melt-quenched amorphous Ta0.51Ti0.49O2.255; r²SCAN+rVV10 (remark: a learned potential made the glass; this method failed its lab check; its conductivities tend to be low); harmonic (Allen-Feldman) thermal conductivity at 600 K: 0.969 W/(m·K)
melt-quenched amorphous B-N-C-H (31 at.% N, 27 at.% C and 5 at.% H, balance B, 2.925 g/cm3); r²SCAN+rVV10 (remark: a learned potential made the glass; the glass is under strong stress; this method failed its lab check; its conductivities tend to be low); harmonic (Allen-Feldman) thermal conductivity at 600 K: 2.96 W/(m·K)
melt-quenched amorphous hafnium strontium oxynitride (Sr/(Hf+Sr) = 0.42, N/(N+O) = 0.35); r²SCAN+rVV10 (remark: a learned potential made the glass; this method failed its lab check; its conductivities tend to be low); harmonic (Allen-Feldman) thermal conductivity at 100 K: 0.388 W/(m·K); harmonic (Allen-Feldman) thermal conductivity at 150 K: 0.496 W/(m·K); harmonic (Allen-Feldman) thermal conductivity at 200 K: 0.571 W/(m·K); harmonic (Allen-Feldman) thermal conductivity at 250 K: 0.624 W/(m·K); harmonic (Allen-Feldman) thermal conductivity at 400 K: 0.706 W/(m·K); harmonic (Allen-Feldman) thermal conductivity at 500 K: 0.731 W/(m·K)
amorphous Si50Al29B21 oxide; r²SCAN+rVV10 (remark: a learned potential made the glass; this method failed its lab check; its conductivities tend to be low); harmonic (Allen-Feldman) thermal conductivity at 100 K: 0.388 W/(m·K); harmonic (Allen-Feldman) thermal conductivity at 150 K: 0.544 W/(m·K); harmonic (Allen-Feldman) thermal conductivity at 200 K: 0.656 W/(m·K); harmonic (Allen-Feldman) thermal conductivity at 250 K: 0.738 W/(m·K); harmonic (Allen-Feldman) thermal conductivity at 400 K: 0.885 W/(m·K); harmonic (Allen-Feldman) thermal conductivity at 500 K: 0.939 W/(m·K)
melt-quenched amorphous Ge0.4Se0.39S0.21; r²SCAN+rVV10 (remark: a learned potential made the glass; this method failed its lab check; its conductivities tend to be low); harmonic (Allen-Feldman) thermal conductivity at 600 K: 0.185 W/(m·K)
amorphous Al–Mg–Hf–O (29 at.% Al, 10 at.% Mg, 2.5 at.% Hf and 58.5 at.% O); r²SCAN+rVV10 (remark: a learned potential made the glass; this method failed its lab check; its conductivities tend to be low); harmonic (Allen-Feldman) thermal conductivity at 100 K: 0.530 W/(m·K); harmonic (Allen-Feldman) thermal conductivity at 150 K: 0.842 W/(m·K); harmonic (Allen-Feldman) thermal conductivity at 200 K: 1.08 W/(m·K); harmonic (Allen-Feldman) thermal conductivity at 250 K: 1.25 W/(m·K); harmonic (Allen-Feldman) thermal conductivity at 400 K: 1.54 W/(m·K); harmonic (Allen-Feldman) thermal conductivity at 500 K: 1.63 W/(m·K)
melt-quenched amorphous Si0.21Se0.79; r²SCAN+rVV10 (remark: a learned potential made the glass; this method failed its lab check; its conductivities tend to be low); harmonic (Allen-Feldman) thermal conductivity at 600 K: 0.140 W/(m·K)
melt-quenched amorphous Si0.23Te0.77; r²SCAN+rVV10 (remark: a learned potential made the glass; this method failed its lab check; its conductivities tend to be low); harmonic (Allen-Feldman) thermal conductivity at 100 K: 0.105 W/(m·K); harmonic (Allen-Feldman) thermal conductivity at 150 K: 0.109 W/(m·K); harmonic (Allen-Feldman) thermal conductivity at 200 K: 0.111 W/(m·K); harmonic (Allen-Feldman) thermal conductivity at 250 K: 0.112 W/(m·K); harmonic (Allen-Feldman) thermal conductivity at 400 K: 0.113 W/(m·K); harmonic (Allen-Feldman) thermal conductivity at 500 K: 0.114 W/(m·K)
melt-quenched amorphous Ge0.47Se0.21S0.32; r²SCAN+rVV10 (remark: a learned potential made the glass; this method failed its lab check; its conductivities tend to be low); harmonic (Allen-Feldman) thermal conductivity at 100 K: 0.181 W/(m·K); harmonic (Allen-Feldman) thermal conductivity at 150 K: 0.198 W/(m·K); harmonic (Allen-Feldman) thermal conductivity at 200 K: 0.206 W/(m·K); harmonic (Allen-Feldman) thermal conductivity at 250 K: 0.211 W/(m·K); harmonic (Allen-Feldman) thermal conductivity at 400 K: 0.216 W/(m·K); harmonic (Allen-Feldman) thermal conductivity at 500 K: 0.217 W/(m·K)
melt-quenched amorphous C-H (5 at.% H, balance C, 3.084 g/cm3); r²SCAN+rVV10 (remark: a learned potential made the glass; the glass is under strong stress; this method failed its lab check; its conductivities tend to be low); harmonic (Allen-Feldman) thermal conductivity at 600 K: 3.68 W/(m·K)
melt-quenched amorphous As0.14Te0.86; r²SCAN+rVV10 (remark: a learned potential made the glass; this method failed its lab check; its conductivities tend to be low); harmonic (Allen-Feldman) thermal conductivity at 100 K: 0.129 W/(m·K); harmonic (Allen-Feldman) thermal conductivity at 150 K: 0.133 W/(m·K); harmonic (Allen-Feldman) thermal conductivity at 200 K: 0.135 W/(m·K); harmonic (Allen-Feldman) thermal conductivity at 250 K: 0.136 W/(m·K); harmonic (Allen-Feldman) thermal conductivity at 400 K: 0.136 W/(m·K); harmonic (Allen-Feldman) thermal conductivity at 500 K: 0.137 W/(m·K)
melt-quenched amorphous Al0.69Ti0.31O1.655; r²SCAN+rVV10 (remark: a learned potential made the glass; this method failed its lab check; its conductivities tend to be low); harmonic (Allen-Feldman) thermal conductivity at 100 K: 0.556 W/(m·K); harmonic (Allen-Feldman) thermal conductivity at 150 K: 0.872 W/(m·K); harmonic (Allen-Feldman) thermal conductivity at 200 K: 1.11 W/(m·K); harmonic (Allen-Feldman) thermal conductivity at 250 K: 1.29 W/(m·K); harmonic (Allen-Feldman) thermal conductivity at 400 K: 1.59 W/(m·K); harmonic (Allen-Feldman) thermal conductivity at 500 K: 1.68 W/(m·K)
amorphous Si53Al47 oxynitride with 37% N; r²SCAN+rVV10 (remark: a learned potential made the glass; this method failed its lab check; its conductivities tend to be low); harmonic (Allen-Feldman) thermal conductivity at 100 K: 0.491 W/(m·K); harmonic (Allen-Feldman) thermal conductivity at 150 K: 0.771 W/(m·K); harmonic (Allen-Feldman) thermal conductivity at 200 K: 0.984 W/(m·K); harmonic (Allen-Feldman) thermal conductivity at 250 K: 1.14 W/(m·K); harmonic (Allen-Feldman) thermal conductivity at 400 K: 1.41 W/(m·K); harmonic (Allen-Feldman) thermal conductivity at 500 K: 1.51 W/(m·K)
melt-quenched amorphous Ga0.16Ge0.18Te0.66; r²SCAN+rVV10 (remark: a learned potential made the glass; this method failed its lab check; its conductivities tend to be low); harmonic (Allen-Feldman) thermal conductivity at 600 K: 0.136 W/(m·K)
amorphous Ge37Sb5Se58; r²SCAN+rVV10 (remark: a learned potential made the glass; this method failed its lab check; its conductivities tend to be low); harmonic (Allen-Feldman) thermal conductivity at 100 K: 0.150 W/(m·K); harmonic (Allen-Feldman) thermal conductivity at 150 K: 0.160 W/(m·K); harmonic (Allen-Feldman) thermal conductivity at 200 K: 0.165 W/(m·K); harmonic (Allen-Feldman) thermal conductivity at 250 K: 0.167 W/(m·K); harmonic (Allen-Feldman) thermal conductivity at 400 K: 0.169 W/(m·K); harmonic (Allen-Feldman) thermal conductivity at 500 K: 0.170 W/(m·K)
melt-quenched amorphous In0.66Ga0.34Ox; r²SCAN+rVV10 (remark: a learned potential made the glass; this method failed its lab check; its conductivities tend to be low); harmonic (Allen-Feldman) thermal conductivity at 600 K: 0.892 W/(m·K)